Calculated properties

Formula & Symmetry & Method & Atomic volume [Å3/atom] \\
\hline
B1 F10 P1 Si1 & No. 8 & r²SCAN+rVV10 & 14.8 \\
Be2 Ge2 Li1 Sc1 & No. 194 & DFT (r2SCAN) & 14.4 \\